1. InMnSrCl<sub>5</sub> in C2/c, #15: r2SCAN+U+rVV10 average QTAIM charge of Sr 1.63 e, average QTAIM charge of Mn 1.42 e, average QTAIM charge of In 0.83 e, average QTAIM charge of Cl -0.78 e
2. CrO<sub>3</sub>H<sub>3</sub> in R-3, #148: r2SCAN+U average QTAIM charge of Cr 1.93 e, average QTAIM charge of O -1.26 e, average QTAIM charge of H 0.62 e
3. PdPt5 in Cmmm: r²SCAN average QTAIM charge of Pd 0.15 e, average QTAIM charge of Pt -0.03 e
4. Ca2N in Fd-3m: r²SCAN average QTAIM charge of Ca 1.30 e, average QTAIM charge of N -2.09 e
5. Ca4Al in Ibam: r²SCAN average QTAIM charge of Ca 0.77 e, average QTAIM charge of Al -2.81 e
6. Sc2Rh4ZnAl in P4/mmm: r²SCAN average QTAIM charge of Sc 1.59 e, average QTAIM charge of Rh -1.27 e, average QTAIM charge of Zn 0.24 e, average QTAIM charge of Al 1.67 e
7. BiAgGe<sub>2</sub>S<sub>6</sub> in C2/c, #15: r²SCAN average QTAIM charge of Ag 0.50 e, average QTAIM charge of Bi 1.42 e, average QTAIM charge of Ge 1.42 e, average QTAIM charge of S -0.79 e
8. Tl2SiF6 in Fm-3m: r²SCAN average QTAIM charge of Tl 0.92 e, average QTAIM charge of Si 3.41 e, average QTAIM charge of F -0.87 e
9. PtPd<sub>9</sub>Ti<sub>2</sub> in P4/mmm, #123: r²SCAN average QTAIM charge of Ti 1.59 e, average QTAIM charge of Pd -0.32 e, average QTAIM charge of Pt -0.31 e
10. CuPdMgGe in F-43m, #216: r²SCAN average QTAIM charge of Mg 1.62 e, average QTAIM charge of Pd -1.03 e, average QTAIM charge of Cu -0.29 e, average QTAIM charge of Ge -0.30 e
11. Sc<sub>8</sub>C<sub>5</sub> in C2/m, #12: r²SCAN average QTAIM charge of Sc 1.45 e, average QTAIM charge of C -2.32 e
12. Bi<sub>3</sub>TiCa in Pbcm, #57: r2SCAN+rVV10 average QTAIM charge of Ca 1.38 e, average QTAIM charge of Ti 1.18 e, average QTAIM charge of Bi -0.86 e
13. Zr6PdZn in I4/mmm: r²SCAN average QTAIM charge of Zr 0.43 e, average QTAIM charge of Pd -1.58 e, average QTAIM charge of Zn -0.97 e
14. half-Heusler PtTmSb: r²SCAN average QTAIM charge of Tm 1.70 e, average QTAIM charge of Pt -1.50 e, average QTAIM charge of Sb -0.20 e
15. GaIr<sub>2</sub> in Cmc2<sub>1</sub>, #36: r²SCAN average QTAIM charge of Ir -0.44 e, average QTAIM charge of Ga 0.87 e
16. Zn<sub>3</sub>CuY<sub>4</sub> in P4/mmm, #123: r²SCAN average QTAIM charge of Y 1.49 e, average QTAIM charge of Cu -1.59 e, average QTAIM charge of Zn -1.46 e
17. TaNb4Ni4P4 in I4/m: r²SCAN average QTAIM charge of Ta 0.73 e, average QTAIM charge of Nb 1.12 e, average QTAIM charge of Ni -0.09 e, average QTAIM charge of P -1.20 e
18. CrPdBa<sub>2</sub>O<sub>6</sub> in P-3m1, #164: r²SCAN average QTAIM charge of Ba 1.65 e, average QTAIM charge of Pd 1.33 e, average QTAIM charge of Cr 1.98 e, average QTAIM charge of O -1.10 e
19. NiZrSiP in P4/nmm, #129: r²SCAN average QTAIM charge of Zr 1.61 e, average QTAIM charge of Ni 0.03 e, average QTAIM charge of Si -0.60 e, average QTAIM charge of P -1.05 e
20. Mn16GeC4 in C2/m: r²SCAN average QTAIM charge of Mn 0.45 e, average QTAIM charge of Ge -0.94 e, average QTAIM charge of C -1.56 e
21. Zn<sub>3</sub>Ru<sub>2</sub>Y<sub>3</sub> in Cmcm, #63: r²SCAN average QTAIM charge of Y 1.58 e, average QTAIM charge of Ru -1.46 e, average QTAIM charge of Zn -0.60 e
22. La<sub>5</sub>Ge<sub>3</sub>P in P6<sub>3</sub>/mcm, #193: r²SCAN average QTAIM charge of La 1.45 e, average QTAIM charge of Ge -1.86 e, average QTAIM charge of P -1.66 e
23. SnZn<sub>2</sub>Au<sub>8</sub> in C2/m, #12: r²SCAN average QTAIM charge of Au -0.28 e, average QTAIM charge of Zn 0.70 e, average QTAIM charge of Sn 0.80 e
24. MnMo<sub>2</sub>Ti<sub>8</sub> in C2/m, #12: r²SCAN average QTAIM charge of Ti 0.65 e, average QTAIM charge of Mo -1.92 e, average QTAIM charge of Mn -1.32 e